First-principles data

DFT-r2SCAN predicts that monoclinic Mg5Au2Cd4 (No. 12) has a ΔHf of -0.28 eV/atom.
r2SCAN+rVV10 predicts that MgSeO3 (Pnma) has a density of 4.48 g/cm³, a decomposition energy (negative if stable) of 17 meV atom⁻¹ and a cohesive energy Ec of 4.43 eV/atom.
DFT-r2SCAN gives the (120) surface of ZnTiTa2O8 (P2) a surface energy σ of 1.27 J/m².
r2SCAN+U predicts that the (101) surface of BaMn2V2O8 (I41/acd) has an E_ads(H) on an anion of -0.08 eV.
the study of a defect (r2SCAN, against HSE06's band edges) predicts that a palladium substitutional on aluminum in rhombohedral ZnAlAsSe (No. 160) has a defect formation energy E_f (EF at midgap, most favorable chemical potentials) of 2.63 eV.
r2SCAN+rVV10 predicts that monoclinic LaBi3Ti3O12 (No. 7) has a bulk modulus of 101 GPa.
DFT-HSE06 predicts that tetragonal Ag8Cu8Hg8FeGe7S32 (No. 82) has a calculated electronic band gap of 0.00 eV.
DFT-r2SCAN predicts that a neutral nitrogen-site vacancy in tetragonal ZrTaN (No. 129) (N-rich growth conditions) has a defect formation enthalpy ΔHf of 3.67 eV.
DFT-r2SCAN predicts that the (201) surface of monoclinic YZr4N4 (No. 12) has a surface energy σ of 1.56 J/m².
DFT-HSE06 predicts that triclinic Cu8TiSn3S12 (No. 1) has a ΔHf of -0.54 eV/atom.
DFT-r2SCAN gives the (100) surface of tetragonal SrAuSi3 (No. 107) a r²SCAN ΔE_ads(O) of -1.757 eV, a DFT-r2SCAN OOH adsorption energy of 2.66 eV and an atomic oxygen adsorption energy minus OOH adsorption energy from the r²SCAN meta-GGA of -4.42 eV.
DFT-r2SCAN predicts that a neutral silicon-site vacancy in high quartz (silica) has a change in total supercell magnetisation on introducing a vacancy of 0.00 μ_B.
a search for hops corrected in HSE06 (with a learned potential, which alone relaxed some or all structures) predicts that Sr2ZnN2 (I4/mmm) has a copper interstitial migration energy along the most favorable pathway (HSE06) of 1.265 eV.
DFT-r2SCAN gives the (012) surface of Ba7Sr5Mo4N16 (P21) (remark: may be polar) a surface energy σ of 0.95 J/m².
r2SCAN+rVV10 predicts that RaSr3Ti4O12 (Im-3m) has a V/N of 12.2 Å3/atom.
r2SCAN+rVV10 gives tetragonal Y4Ga2O (No. 139) a bulk modulus of 79 GPa.
DFT-r2SCAN gives the (102) surface of hexagonal Mg13Ag3 (No. 187) a surface energy σ of 0.79 J/m².
DFT-r2SCAN gives monoclinic SrPd3Bi2 (No. 12) a V/N of 23.3 Å3/atom.
DFT-r2SCAN gives a neutral copper-site vacancy in orthorhombic Cu3GeSe4 (No. 31) (Cu-rich growth conditions) a defect formation enthalpy ΔHf of 0.92 eV.
G₀W₀@r2SCAN predicts that KZnAs (P63/mmc) (start: r²SCAN) has a minimum direct G0W0 band gap (r2SCAN starting point) of 1.35 eV and an offset of the smallest direct gap above the band gap in G0W0 starting from r2SCAN of 0.00 eV.
r2SCAN+rVV10 gives the (100) surface of cubic BaZrO3 (Pm-3m) (remark: from the mean of two faces 1.6 eV apart) an electron affinity χ from a semilocal functional of 1.12 eV and an ionisation potential from a semi-local functional of 4.86 eV.
B3LYP predicts that rhombohedral LaAgO2 (No. 166) has a net magnetic moment μ of 0.00 μB per atom.
DFT-r2SCAN gives tetragonal Ti6ON2 (No. 136) a ΔHf of -1.62 eV/atom.
DFT-r2SCAN predicts that trigonal ZrTiInN (No. 164) has a shear elastic modulus of 94 GPa and an elastic modulus of 231 GPa.